First-principles data

W2TiMoSe8 in Pmm2, +1.5% shear strain between [010] and [100] by r2SCAN+rVV10 (remark: without LO-TO splitting) -> highest optical phonon frequency at Γ 333 cm-1